At the rev-vdW-DF2 level, Al(C₂H₅)₂Cl adsorbed on the Al/Ir termination of IrAl(110) shows a minimum bond length from adsorbed-species aluminum to surface iridium of 2.47 Å, a shortest adsorbate-surface Al-Al bond length of 2.85 Å, a minimum bond length from adsorbed-species carbon to surface iridium of 2.24 Å, a minimum bond length from adsorbed-species chlorine to surface aluminum of 2.53 Å, a d_max(Al-C) within the adsorbate of 2.46 Å and a r_max(C–C), adsorbate-internal bonds of 1.54 Å.